{"formula": "amorphous SiO2 with 4.1 OH per nm²", "case": "Al atom (in C4H10AlO; bonded to O and C, and to O of the surface) of reacted AlMe2(OiPr) (split into C4H10AlO (on O) and CH3 (on Si)), coverage 0.69 per nm²", "xc": "r²SCAN ΔSCF on r²SCAN+rVV10 geometries", "remark": "not checked against measurements; one small patch, and a learned potential made the glass; the surface is metastable, as it has a lower form; other products may be lower", "relative Al 2p3/2 binding energy (zero at Al bonded to O and 2 C in gas-phase Me2AlOiPr) [eV]": 0.85, "initial-state part of the Al 2p3/2 shift (relative to Al bonded to O and 2 C in gaseous AlMe2(OiPr)) [eV]": 1.52, "final-state (screening) part of the Al 2p3/2 shift (relative to Al bonded to O and 2 C in gaseous AlMe2(OiPr)) [eV]": -0.67}
{"formula": "bare (0001) face of ruthenium", "case": "H2O adsorbed on a full inhibitor layer of hexanethiol (bound by HexSH → C6H13S* + ½ H2; 5.7 per nm²), lateral cell area: 1.57 nm²", "xc": "rev-vdW-DF2//r²SCAN+rVV10", "remark": "r2SCAN+rVV10 missed its lab check on layers' densities and losses", "adsorption energy for molecular (undissociated) adsorption, negative if favorable [eV]": -0.22}
{"formula": "amorphous InGaZnO4", "case": "Zn atom (bonded to 4 O; 3.98 Å from the defect) at an O vacancy holding one H (charge +1; as H on metal; the missing O was bonded to 1 In, 1 Ga and 2 Zn; nearest metals Ga at 2.0 Å, Zn at 2.2 Å, Zn at 2.4 Å, In at 3.0 Å and Ga at 3.1 Å)", "xc": "r²SCAN", "remark": "such values missed their lab check; a learned potential made the glass", "electric quadrupole interaction constant C_Q(⁶⁷Zn) [MHz]": 16.3, "η (EFG)": 0.38}
{"formula": "rearranged configuration of clean monoclinic HfO2(001) after HF adsorption at 17.1 molecules/nm²", "case": "lateral cell area of 1.05 nm²", "xc": "r²SCAN+rVV10", "remark": "a rebuilt layer, which a real surface needn't reach", "N_broken (back bonds, per cell)": 14}
{"formula": "GaN", "case": "substitutional Ge impurity at the Ga site adjacent to a N self-interstitial, Cs-symmetric defect, net charge 0", "xc": "r²SCAN", "N–N bond length at the defect [Å]": 1.432, "net spin magnetic moment [Bohr magnetons]": 0}
{"formula": "Mo((CH3)3CN)(N(CH3)2) adsorbed on Mo(321)", "xc": "rev-vdW-DF2", "remark": "a ligand is bound by another atom than usual", "minimum Mo-Mo bond length between adsorbate and surface [Å]": 2.50, "shortest interfacial N–Mo bond, adsorbate N to surface Mo [Å]": 2.07, "longest intra-adsorbate C-C bond length [Å]": 1.54, "Mo-C bond length of the adsorbed species [Å]": 2.66, "longest C–N bond in the adsorbed species [Å]": 1.48, "Mo-N bond length of the adsorbed species [Å]": 2.23}
{"formula": "thermal ALD of NbSi2 on Si-terminated NbSi2(10-12) from NbCp(CO)4, then SiH2I2", "case": "doses: 10 Pa for 2 s then 100 Pa for 10 s, with 5 s purges", "xc": "a mean-field microkinetic model on optB88-vdW//rev-vdW-DF2 (worse than guessing on published processes)", "remark": "this model missed its lab check; the model has no sink for the precursor's carbon, so any that stays limits growth; saturation is unsure, as dense layers rebuild the surface; no growth of NbSi2, with solid SiC favoured; that may be false, as this functional puts deposition too far uphill", "net number of Nb atoms deposited per unit area per cycle at 100 °C [atoms/nm²]": 0.00, "net number of Si atoms deposited per unit area per cycle at 100 °C [atoms/nm²]": 0.00, "net number of Nb atoms deposited per unit area per cycle at 200 °C [atoms/nm²]": 0.00, "net number of Si atoms deposited per unit area per cycle at 200 °C [atoms/nm²]": 0.00, "net number of Nb atoms deposited per unit area per cycle at 300 °C [atoms/nm²]": 0.00, "net number of Si atoms deposited per unit area per cycle at 300 °C [atoms/nm²]": 0.00}
{"formula": "theta-Al2O3", "case": "interstitial Na diffusion, path: the lowest for long-range travel along one line, charge +1", "xc": "GGA-PBEsol", "remark": "a rival form or path lies close; not checked against measurements", "migration volume (positive if pressure raises the barrier) [Å3]": 1.0, "dE_m/dε for in-plane biaxial strain, (001) plane (ε > 0 in tension) [meV/%]": 3, "dE_m/dε (uniaxial stress ∥ [100], tensile ε > 0) [meV/%]": 28}
{"formula": "La-doped wurtzite GaN with La on 16.7% of cation sites", "case": "(0001) layer biaxially strained by 0%, one Ga40La8N48 quasirandom cell, no configurational averaging", "xc": "GGA-PBEsol", "remark": "not checked against measurements", "cell length a [Å]": 3.316, "lattice constant c [Å]": 5.328}
{"formula": "3-atom Ag cluster on clean Ge(100), p(2×2) asymmetric-dimer reconstruction", "case": "putative global minimum, unreacted with the surface", "xc": "rev-vdW-DF2", "remark": "the same calculation in r2SCAN+rVV10 missed its lab check; may include a change of the surface itself; an atom lies within the surface", "E_(N−1) + E1 − EN (adsorbed clusters and isolated adatom) [eV]": 0.55}
{"formula": "thermal atomic layer deposition of TiSi on the silicon-terminated TiSi(210) surface (lattice parameters b < c < a) using TiCl4 followed by Si3H8", "case": "doses: 10 Pa for 2 s then 100 Pa for 10 s, with 5 s purges", "xc": "a mean-field microkinetic model on optB88-vdW//rev-vdW-DF2 (worse than guessing on published processes)", "remark": "this model missed its lab check; some by-products' volatility is assumed; no growth of TiSi; that may be false, as this functional puts deposition too far uphill", "net number of Si atoms deposited per unit area per cycle at 100 °C [atoms/nm²]": 0.00, "net number of Ti atoms deposited per unit area per cycle at 100 °C [atoms/nm²]": 0.00, "net number of Si atoms deposited per unit area per cycle at 200 °C [atoms/nm²]": 0.00, "net number of Ti atoms deposited per unit area per cycle at 200 °C [atoms/nm²]": 0.00, "net number of Si atoms deposited per unit area per cycle at 300 °C [atoms/nm²]": 0.00, "net number of Ti atoms deposited per unit area per cycle at 300 °C [atoms/nm²]": 0.00}
{"formula": "oxygen vacancy near the a-SiO2/a-InGaZnO4 interface (model 2)", "case": "1.2 Å into the amorphous InGaZnO4 from interface 1, total charge 0, reaction: the O vacancy + H2 → 2 H on its cations", "xc": "HISS", "remark": "one path at one site in one model; an end point may not be fully relaxed; the products have a lower arrangement; not checked against measurements", "EFS relative to neutral site + H2(g) [eV]": 0.15}
{"formula": "Cu", "case": "substitutional Ag", "xc": "GGA-PBEsol", "remark": "this method missed its lab check", "hydrostatic strain-induced shift in formation energy at ΔV/V = -1.5% [meV]": 94, "hydrostatic strain-induced shift in formation energy at ΔV/V = +1.5% [meV]": -90, "formation energy relative to the unstrained crystal at -2% biaxial strain in the (111) plane [meV]": 171, "formation energy relative to the unstrained crystal at +2% biaxial strain in the (111) plane [meV]": -144, "ΔEf at -1% strain under uniaxial stress along [100] [meV]": 11, "ΔEf at +1% strain under uniaxial stress along [100] [meV]": -10}
{"formula": "amorphous In-Ga-Zn oxide (In:Ga:Zn = 5:1:6)", "case": "Zn atom (bonded to 4 O; 3.34 Å from the defect) at an O vacancy holding one H (charge -1; as H on metal; the missing O was bonded to 1 In, 1 Ga and 2 Zn; nearest metals Zn at 1.9 Å, Ga at 1.9 Å, In at 2.2 Å, Zn at 2.3 Å and Zn at 3.4 Å)", "xc": "HSE06 on r²SCAN geometries", "remark": "such values missed their lab check; a learned potential made the glass; it may ionize in a larger cell; metals trap two of the electrons, and in HSE06 such forms are almost never as stable as charge +1", "electric quadrupole interaction constant C_Q(⁶⁷Zn) [MHz]": 36.7}
{"formula": "hydroxylated monoclinic ZrO2(-111) surface (4.5 bridging OH/nm²)", "case": "surface Zr atom (bonded to 6 O, and to O of the adsorbate; 1.8 Å below the adsorbate-free surface's top heavy atom) beside reacted MeSO3H (split into CH3O3S (on Zr) and H (on O)), adsorbed at an areal density of 0.75/nm²", "xc": "PBEsol ΔSCF on r²SCAN+rVV10 geometries", "remark": "its lab check passed, but had no case like this; other products may be lower; less sure for a transition metal in a compound", "Zr 3d5/2 core-level shift with respect to the substrate line [eV]": 0.16}
{"formula": "polar o-HfO2 co-doped on the cation sublattice with La (6.25%) and Ta (6.25%)", "case": "(001) layer biaxially strained by -2%, one Hf28La2Ta2O64 quasirandom cell, no configurational averaging", "xc": "GGA-PBEsol", "remark": "not checked against measurements", "cell length a [Å]": 5.146, "unit-cell edge b [Å]": 4.955, "lattice constant c [Å]": 5.152}